Simulation summary

## AcRhPO (P4/nmm)
r2SCAN results
saturation magnetization: 0.065 T
spin polarization ratio at the Fermi level: 21 %

## Rb2IrCl6 (Fm-3m)
r2SCAN+rVV10 results
saturation magnetization: 0.050 T
spin polarization ratio at the Fermi level: -100 %

## NiZr6Br15 (Im-3m)
r2SCAN+rVV10 results
saturation magnetization: 0.019 T
spin polarization ratio at the Fermi level: 94 %

## Rb3CaCr2Br9 (P-3m1)
r2SCAN+U+rVV10 results
saturation magnetization: 0.20 T
spin polarization ratio at the Fermi level: 100 %

## Mn2Pd8S (P4/mmm)
r2SCAN results
saturation magnetization: 0.64 T
spin polarization ratio at the Fermi level: 2 %

## Co2Rh5Pt5 (C2/m)
r2SCAN results
saturation magnetization: 0.62 T
spin polarization ratio at the Fermi level: -4 %

## Sr4Al3Si (Pmm2)
r2SCAN results
saturation magnetization: 0.021 T
spin polarization ratio at the Fermi level: -6 %

## Fe4Ni5Pt (C2/m)
r2SCAN results
saturation magnetization: 1.59 T
spin polarization ratio at the Fermi level: -54 %

## Heusler TiMnCo2
r2SCAN results
saturation magnetization: 1.17 T
spin polarization ratio at the Fermi level: 84 %

## ordered PuBr0.5Cl2.5 (Pm)
r2SCAN+U results
saturation magnetization: 0.55 T

## TlIn2UI6 (R3)
r2SCAN+U results
saturation magnetization: 0.072 T

## K2Cu2NpS4 (C2/m)
r2SCAN results
saturation magnetization: 0.17 T